First-principles data

PtCaAs [I41md, no. 109], neutral calcium monovacancy (V_Ca), at the Ca-rich extreme by r2SCAN → formation energy 4.08 eV